Computed values

Within rev-vdW-DF2, RhF2 adsorbed on Rh(111) is found to have a shortest bond between an Rh atom of the adsorbate and an Rh atom of the surface of 2.48 Å, a shortest interfacial F–Rh bond, adsorbate F to surface Rh of 2.14 Å and a longest Rh–F bond in the adsorbed species of 2.00 Å.